Q: What does r²SCAN give for interstitial B at the RuAl(110)/N-terminated TiN(111) interface (1 solute per 1.64 nm², 13:21 surface unit cell match, twist angle 11.3°, TiN strain 1.7% and -1.2%) (remark: not checked against measurements; an idealized interface, with no sites tried inside the TiN; the host has moments that may be an artifact)?
A: The fracture-surface segregation energy of an interstitial solute relative to bulk RuAl, solute on the RuAl side (negative if bound) is -1.10 eV.

Q: What does r²SCAN give for RuAl(110)/3C-SiC(111) CSL heterointerface (Si-terminated SiC) with interstitial B (1 solute per 1.64 nm², 13:20 surface unit cell match, twist angle 16.1°, SiC strain 0.8% and -1.3%) (remark: not checked against measurements; an idealized interface, with no sites tried inside the SiC; the host has moments that may be an artifact; a lower, rearranged form isn't counted; includes a transfer of charge that parted faces wouldn't have)?
A: The interstitial-solute segregation energy to the SiC fracture surface from bulk RuAl (negative for favorable segregation) is -1.47 eV.